[PBE0-D3(BJ)/SMD//B3LYP-D4] oxidation of SiH(OH)2-SiH3 (a cluster analogue of silicon) at its Si-Si linkage by H2O2 plus HF in aqueous media, stepwise oxidation mechanism, with 3 additional explicit waters, etchant as a preformed complex at 1 M (remark: this method missed its lab check): Gibbs free energy barrier at 25 °C (largest rise from the reactants or any preceding minimum) = 73.5 kJ/mol, log10 of the reaction rate per bond in 1/s from the Eyring equation at 25 °C with the preassociated etchant complex at 1 M = -0.1